DFT results

Task: estimate the r2SCAN result for SrCo3O5 (space group #63).
Answer: energy of formation -1.59 eV per atom

Task: estimate the r2SCAN result for CaNi(CN)2 (space group R-3m).
Answer: energy of formation -0.27 eV per atom

Task: estimate the r2SCAN result for FeCo2ZnC (space group #12).
Answer: energy of formation 0.10 eV per atom

Q: What does HSE06 give for K2ZnSi (space group #63)?
A: The calculated band gap is 0.77 eV.

Task: estimate the r²SCAN+rVV10 result for AgBiTe2 (silver bismuth telluride) (space group #19).
Answer: shear modulus 16 GPa and Young's modulus 43 GPa

Q: What does PBEsol give for CdGeN2 (cadmium germanium nitride) (space group #122)?
A: The energy of formation is -0.07 eV per atom.

Task: estimate the PET-MAD corrected by r²SCAN result for LiAlSi2O6 (space group #72) (temperature: 1200).
Answer: mean linear thermal expansion from 300 K to 1200 K in dynamics under a potential corrected by DFT 6.2 10⁻⁶/K, largest less least expansion among the cell's axes, from 300 K to 1200 K, in dynamics under a potential corrected by DFT 11.5 10⁻⁶/K and size of the mean linear thermal expansion from 300 to 1200 K 6.2 10⁻⁶/K

Task: estimate the r2SCAN result for MgSiF6 (magnesium hexafluorosilicate) (space group #149).
Answer: net moment 0.00 μB per atom